{"formula": "I4/mmm Y2BiO2(001) on Fd-3m HfMo2(100)", "xc": "r²SCAN+rVV10", "ideal work of separation [J/m²]": 3.33, "shortest film–substrate distance [Å]": 2.89, "Φ(Y₂BiO₂) − Φ(HfMo₂) [eV]": 1.29}
{"formula": "Fd-3m NdMg2(110) on R-3c AlF3(11-20)", "xc": "r²SCAN+rVV10", "remark": "this method failed a lab check: work of separation", "ideal work of separation [J/m²]": 0.878}
{"formula": "trigonal PtSe₂(0001)/rhombohedral Sb(0001)", "xc": "r²SCAN+rVV10", "ideal work of separation [J/m²]": 0.317, "shortest film–substrate distance [Å]": 3.33, "Φ(PtSe₂) − Φ(Sb) [eV]": 0.683}
{"formula": "hexagonal Ho(0001)/trigonal SrZn₂P₂(0001)", "xc": "r²SCAN+rVV10", "remark": "this method failed a lab check: work of separation", "ideal work of separation [J/m²]": 2.27}
{"formula": "cubic Ti₃AlN(100)/rhombohedral NaInSe₂(10-14)", "xc": "r²SCAN+rVV10", "remark": "this method failed a lab check: work of separation", "ideal work of separation [J/m²]": 1.79}
{"formula": "cubic CdTe(110)/trigonal HfSe₂(0001)", "xc": "r²SCAN+rVV10", "ideal work of separation [J/m²]": 0.192, "shortest film–substrate distance [Å]": 3.64, "interface dipole potential step ΔV [eV]": -0.0386}
{"formula": "Sr(111) on TaN-ended Ta2N(11−21) (ε-Fe2N structure)", "xc": "r²SCAN+rVV10", "ideal work of separation [J/m²]": 1.75, "Young's contact angle [deg]": 0, "interface spacing [Å]": 2.71}
{"formula": "hexagonal WS₂(0001)/TiO₂(101) (P4₂/mnm)", "xc": "r²SCAN+rVV10", "ideal work of separation [J/m²]": 0.372, "shortest film–substrate distance [Å]": 3.00, "interface dipole potential step ΔV [eV]": -0.220}
{"formula": "Pm-3m PrB6(111) on P-62m NaO(0001)", "xc": "r²SCAN+rVV10", "remark": "this method failed a lab check: work of separation", "ideal work of separation [J/m²]": 4.13}
{"formula": "Mo₂N(100) (anti-anatase type)/Cu(111) interface", "xc": "r²SCAN+rVV10", "ideal work of separation [J/m²]": 3.07, "work of adhesion (capped at twice the metal surface energy) [J/m²]": 3.07, "Young's contact angle [deg]": 48.8, "interface spacing [Å]": 2.31}
{"formula": "trigonal BaSb₂O₆(10-11)/cubic CaF₂(110)", "xc": "r²SCAN+rVV10", "ideal work of separation [J/m²]": 0.982, "shortest film–substrate distance [Å]": 2.09, "interface dipole potential step ΔV [eV]": 1.42}
{"formula": "Pna21 MgSiN2(010) on Pnnm FeAs2(010)", "xc": "r²SCAN+rVV10", "ideal work of separation [J/m²]": 1.39, "shortest film–substrate distance [Å]": 1.86, "interface dipole potential step ΔV [eV]": -1.08}
{"formula": "hexagonal MoSe₂(0001)/tetragonal ZrSiO₄(100)", "xc": "r²SCAN+rVV10", "ideal work of separation [J/m²]": 0.402, "shortest film–substrate distance [Å]": 2.97, "interface dipole potential step ΔV [eV]": -0.230}
{"formula": "cubic HoHg(100)/monoclinic V₂O₅(001)", "xc": "r²SCAN+rVV10", "remark": "this method failed a lab check: work of separation", "ideal work of separation [J/m²]": 5.70}
{"formula": "cubic NiAl(110)/cubic LaSb(100)", "xc": "r²SCAN+rVV10", "ideal work of separation [J/m²]": 1.56, "shortest film–substrate distance [Å]": 2.64, "Φ(NiAl) − Φ(LaSb) [eV]": 1.00}
{"formula": "cubic Al(111)/hexagonal YCu₅(0001)", "xc": "r²SCAN+rVV10", "ideal work of separation [J/m²]": 3.43, "shortest film–substrate distance [Å]": 2.50, "Φ(Al) − Φ(YCu₅) [eV]": -0.438}
{"formula": "cubic Li(110)/cubic MgPd(110)", "xc": "r²SCAN+rVV10", "ideal work of separation [J/m²]": 1.62, "shortest film–substrate distance [Å]": 2.50, "Φ(Li) − Φ(MgPd) [eV]": -0.914}
{"formula": "cubic Nb(110)/cubic ZrO₂(111)", "xc": "r²SCAN+rVV10", "remark": "this method failed a lab check: work of separation", "ideal work of separation [J/m²]": 2.07}
{"formula": "P63/mmc Ru(10-11) on C2/m CuAl(10-1)", "xc": "r²SCAN+rVV10", "ideal work of separation [J/m²]": 4.34, "shortest film–substrate distance [Å]": 2.42, "Φ(Ru) − Φ(CuAl) [eV]": 0.686}
{"formula": "orthorhombic Cu₃Al(100)/cubic PtSn₂(111)", "xc": "r²SCAN+rVV10", "ideal work of separation [J/m²]": 1.72, "shortest film–substrate distance [Å]": 2.62, "Φ(Cu₃Al) − Φ(PtSn₂) [eV]": 0.554}
{"formula": "hexagonal WN(10-10)/trigonal Ge₃N₄(10-10)", "xc": "r²SCAN+rVV10", "remark": "this method failed a lab check: work of separation", "ideal work of separation [J/m²]": 1.86}
{"formula": "cubic MgO(100)/cubic RbGeI₃(100)", "xc": "r²SCAN+rVV10", "ideal work of separation [J/m²]": 0.270, "shortest film–substrate distance [Å]": 2.11, "interface dipole potential step ΔV [eV]": -2.21}
{"formula": "Pm-3m TmTl(110) on F-43m LiAlSi(110)", "xc": "r²SCAN+rVV10", "remark": "this method failed a lab check: work of separation", "ideal work of separation [J/m²]": 1.54}
{"formula": "R-3m KPrS2(10-14) on Fm-3m PbSe(100)", "xc": "r²SCAN+rVV10", "ideal work of separation [J/m²]": 0.833, "shortest film–substrate distance [Å]": 2.89, "interface dipole potential step ΔV [eV]": -0.856}
{"formula": "cubic KH(110)/tetragonal AgGaSe₂(101)", "xc": "r²SCAN+rVV10", "ideal work of separation [J/m²]": 0.898, "shortest film–substrate distance [Å]": 1.70, "interface dipole potential step ΔV [eV]": -2.30}
{"formula": "P6/mmm HfB2(10-11) on F-43m InSb(110)", "xc": "r²SCAN+rVV10", "remark": "this method failed a lab check: work of separation", "ideal work of separation [J/m²]": 1.59}
{"formula": "cubic PbSe(100)/monoclinic Ga₄GeO₈(001), lattice match 3", "xc": "r²SCAN+rVV10", "ideal work of separation [J/m²]": 0.621, "shortest film–substrate distance [Å]": 2.39, "interface dipole potential step ΔV [eV]": -0.987}
{"formula": "cubic SrN₂O₆(110)/cubic Ca₂Nb₂O₇(110)", "xc": "r²SCAN+rVV10", "ideal work of separation [J/m²]": 0.728, "shortest film–substrate distance [Å]": 2.34, "interface dipole potential step ΔV [eV]": 0.547}
{"formula": "cubic Li(100)/W(110) (Im-3m), lattice match 3", "xc": "r²SCAN+rVV10", "ideal work of separation [J/m²]": 2.39, "shortest film–substrate distance [Å]": 2.74, "Φ(Li) − Φ(W) [eV]": -1.89}
{"formula": "tetragonal Hf₂Si(101)/cubic ZnSe(110)", "xc": "r²SCAN+rVV10", "remark": "this method failed a lab check: work of separation", "ideal work of separation [J/m²]": 1.59}
{"formula": "P4/nmm BiOF(001) on I-42d CuInS2(110)", "xc": "r²SCAN+rVV10", "ideal work of separation [J/m²]": 0.541, "shortest film–substrate distance [Å]": 2.16, "interface dipole potential step ΔV [eV]": -1.02}
{"formula": "cubic SrF₂(110)/cubic PtP₂(100), lattice match 2", "xc": "r²SCAN+rVV10", "ideal work of separation [J/m²]": 0.396, "shortest film–substrate distance [Å]": 1.64, "interface dipole potential step ΔV [eV]": -1.55}